First-principles data

formula  case  theory  remark  decadic logarithm of the reactive sticking coefficient at 300 °C in the absence of blocking by the layer
elementary step CH₃OH* → CH₃O* + H* on Ru(101̄5) precovered with 1.8 cyclopentadienyl groups per nm²  surface cell area 1.69 nm²  harmonic transition-state theory on rev-vdW-DF2  this method missed its lab check on clean surfaces' barriers; any barrier to entering the layer is left out  -0.2